## non-crystalline Ga-Zn oxide of metal composition Ga:Zn = 5:1, Ga atom (neighbours O at 1.83, 1.84, 1.84 and 1.92 Å; nearest metal Ga at 2.81 Å; 3.63 Å from the defect) at interstitial H (charge +1; as a hydroxyl; nearest metals Ga at 2.3 Å, Ga at 2.4 Å, Ga at 2.7 Å, Ga at 2.9 Å and Ga at 3.0 Å)
HSE06 ΔSCF on r2SCAN geometries results
remark: not checked against measurements; a learned potential made the glass; without the cell's charged background, about 0.2 eV higher per unit of positive charge
core-electron binding energy shift ΔCEBE of Ga 2p from the Ga mean in the defect-free film: -0.25 eV